Simulation summary

orthorhombic La4Ni3Pt in Pmm2 was studied in r2SCAN, where its volume equals 23.4 Å3/atom.
Within r2SCAN, orthorhombic Sr3InGaSi2 in Imm2 is found to have an average QTAIM atomic volume of Sr of 21.7 Å3, an average QTAIM atomic volume of In of 31.3 Å3, an average QTAIM atomic volume of Ga of 26.4 Å3 and an average QTAIM atomic volume of Si of 38.5 Å3.
tetragonal Tb2Hf2O5S2 in I4/mmm was studied in HSE06 (remark: 4f levels left out), where its computed lowest direct bandgap equals 3.50 eV, its computed band gap in the presence of spin-orbit coupling equals 3.42 eV and its computed minimum direct band gap with spin-orbit coupling equals 3.42 eV.
Within r2SCAN+rVV10, AgSbH2F8 in P-1 is found to have a me* at 13° from [011] of 0.59 m_0, a me* at 13° from [110] of 0.70 m_0 and a me* at 22° from [1−10] of 0.72 m_0.